Calculated properties

compound	space group	case	functional	remark	result
Ba2FeO3F(001)	P4/nmm, #129	outermost layer F, subsurface Ba	r2SCAN+U	-	moment within spheres of topmost atoms (Fe) 3.80 μB
cubic calcium fluoride	-	Na–Na complex (Na_Ca–Na_Ca)	HSE06	shallow levels aren't counted	highest stable charge 1 e; lowest stable charge -2 e
Sc5BSe4(101)	I4/m, #87	outermost layer half a plane of Sc, subsurface Se	r²SCAN	-	surface energy 1.07 J/m2
bixbyite In2O3	Ia-3	Hf on In's site next to interstitial O	r²SCAN	-	binding energy (positive if they attract) (Hf_In(+1) + O_i(+1) → Hf_In–O_i(+2)) -0.01 eV; binding energy (positive if they attract) (Hf_In(+1) + O_i(0) → Hf_In–O_i(+1)) 0.63 eV; binding energy (positive if they attract) (Hf_In(+1) + O_i(-2) → Hf_In–O_i(-1)) 1.43 eV
ordered Hf0.5Zr0.5O2	Pc, #7	Si–Al complex (Si_Hf–Al_Zr), chemically ordered alloy	HSE06	the host may rearrange around Al_Zr–Si_Hf(+1); the host may rearrange around Al_Zr–Si_Hf(+2)	transition level above valence band (+2/+1) 0.78 eV; transition level below conduction band (+2/+1) 4.81 eV
zircon-type hafnium silicate	-	Ti–La complex (Ti_Hf–La_Hf)	PBE0	-	transition level above valence band (+2/+1) 0.49 eV; transition level above valence band (+1/0) 0.67 eV; transition level above valence band (0/-1) 1.31 eV; transition level above valence band (-1/-2) 4.48 eV; transition level above valence band (-2/-3) 7.02 eV
ZrCuSiAs	P4/nmm	dilute Ba solute	r²SCAN	it replaces Zr; with a chemical potential of -2.41 eV for the replaced atom	heat of solution from its element 1.33 eV
Cs2TaCl6(110)	Fm-3m, #225	outermost layer 2 Cl, subsurface Cs2TaCl2, from the bulk band edges	r2SCAN+rVV10	-	electron affinity 3.98 eV
scheelite-type yttrium tantalate(001)	-	outermost layer 2 O, subsurface YTa, from the bulk band edges	r²SCAN	-	electron affinity 2.87 eV
In(SeO3)(OH)	P-1, #2	(001) surface, outermost layer 2 O, subsurface Se, from the bulk band edges	r²SCAN	-	ionization energy 7.46 eV
BeSiAsP	I212121, #24	O atom occupying a P lattice site (O_P)	HSE06	-	transition level above valence band (+1/-1) 1.23 eV; transition level below conduction band (+1/-1) 0.30 eV
dysprosium iodate	P21/c, #14	S atom occupying an O lattice site (S_O), on the 4e position, fractional coordinates 0.37, 0.66, 0.05	r2SCAN with HSE06 band edges	further charges may be stable; 4f levels left out	transition level above valence band (+4/+2) 1.36 eV; transition level below conduction band (+4/+2) 3.54 eV; transition level above valence band (+2/0) 1.57 eV; transition level below conduction band (+2/0) 3.33 eV
cadmium sulfide	P63mc, #186	P atom occupying a S lattice site (P_S), 2b site (1/3, 2/3, 0.96), under the growth conditions most favorable for the defect	r2SCAN+rVV10 with HSE06 band edges	-	formation energy with Fermi level at valence band top (charge +2) 0.78 eV; formation energy with Fermi level at valence band top (charge +1) 0.95 eV; formation energy with Fermi level at valence band top (charge 0) 1.25 eV; formation energy with Fermi level at valence band top (charge -1) 2.28 eV
ZnO0.077S0.923	F-43m, #216	randomly mixed alloy	r²SCAN	-	energy of formation -1.01 eV/atom
gadolinium titanate(010)	C2/m, #12	outermost layer Gd, subsurface 2 O	r²SCAN	-	surface energy 1.23 J/m2
HfO2	Pca21	Sc on Hf's site next to interstitial H	HSE06	-	binding energy (positive if they attract) (Fermi level at mid-gap) 0.44 eV; binding energy (positive if they attract) (Fermi level at the conduction band's bottom) -0.02 eV; binding energy (positive if they attract) (between neutral defects) 5.21 eV
Bi3In5S12	C2/m, #12	F atom occupying a S lattice site (F_S), 4i site, fractional coordinates 0.19, 0, 0.35, growth regime where this defect forms most readily	r2SCAN with HSE06 band edges	further charges may be stable	formation energy with Fermi level in mid gap -0.15 eV
cubic Laves phase NbBe2(111)	-	outermost layer 3 Be, subsurface Nb and, on the other side, outermost layer Nb, subsurface Be	r²SCAN	-	mean surface energy 2.51 J/m²; mean tensile surface stress averaged over directions 1.7 N/m
Ruddlesden-Popper rubidium tetrachlorocadmate	-	Li atom occupying a Cd lattice site (Li_Cd), in the growth environment that most promotes this defect	r2SCAN+rVV10 with HSE06 band edges	further charges may be stable	formation energy with Fermi level at valence band top (charge +1) 1.65 eV; formation energy with Fermi level at valence band top (charge 0) 0.74 eV; formation energy with Fermi level at valence band top (charge -1) 2.46 eV
YRh2Si2(101)	I4/mmm, #139	outermost layer half a plane of Y, subsurface Rh	r²SCAN	-	surface energy 2.12 J/m2
Ag2HgGeSeS3	Cm, #8	vacant S site (Va_S), 4b position, fractional coordinates 0.37, 0.28, 0.25	DD-RSH-CAM	further charges may be stable	transition level above valence band (+2/0) 0.83 eV; transition level below conduction band (+2/0) 0.49 eV
ZrSb2	Pnnm	(100) surface, ending in Sb over Zr	r²SCAN	-	outer atoms move out from slab middle (Sb) 0.09 Å
yttrium fluoroselenide	P21/m, #11	Eu atom occupying an Y lattice site (Eu_Y), on the 2e position, fractional coordinates 0.54, 0.25, 0.37	r2SCAN with HSE06 band edges	-	unpaired electrons (charge 0) 6; unpaired electrons (charge -1) 7
YbHgSn	P63mc, #186	neutral vacant Yb site (Va_Yb), at the Yb-rich extreme	r²SCAN	-	unrelaxed formation energy 1.83 eV; change of net moment 0.0 μB
2H-tungsten diselenide	-	vacancy–Ta complex (Va_W–Ta_W)	HSE06	Ta_W–v_W(-3) may not be converged	binding energy (positive if they attract) (Fermi level at the conduction band's bottom) -0.49 eV
zinc-blende GaAs	F-43m	interstitial H	r²SCAN	-	transition level above valence band (+1/-1) 0.70 eV
olivine-type Mg2GeS4	-	Ge on the Mg site (Ge_Mg), 4a site at (0, 0, 0)	DD-RSH-CAM	further charges may be stable	transition level above valence band (+2/+1) 1.44 eV; transition level below conduction band (+2/+1) 2.82 eV; transition level above valence band (+1/0) 1.68 eV; transition level below conduction band (+1/0) 2.58 eV
Ti3N(0001)	R-3c, #167	outermost layer half a plane of N, subsurface 3 Ti	r²SCAN	-	work function 4.62 eV
molybdenite (molybdenum disulfide)	P63/mmc, #194	Er atom occupying a Mo lattice site (Er_Mo)	r2SCAN+rVV10 with HSE06 band edges	further charges may be stable	zero phonon line (electron capture at charge 0) 1.32 eV; relaxation energy (electron capture at charge 0) 0.01 eV; emission peak if radiative (electron capture at charge 0) 1.31 eV; emission width at 300 K (electron capture at charge 0) 0.06 eV
SrRuF6	P-1	(10-1) surface, ending in F over F and F	r²SCAN	-	outer atoms move out from slab middle (F) -0.12 Å
Ho2CdGe2(100)	P4/mbm, #127	outermost layer half a plane of Cd, subsurface Ge	r²SCAN	-	outer atoms move out from slab middle (Cd) -0.09 Å
KNaNdTaO5	P4/nmm	Na vacancy	r2SCAN with HSE06 band edges	4f levels left out	transition level above valence band (+3/+2) 0.48 eV; transition level below conduction band (+3/+2) 4.49 eV; transition level above valence band (0/-1) 1.17 eV; transition level below conduction band (0/-1) 3.81 eV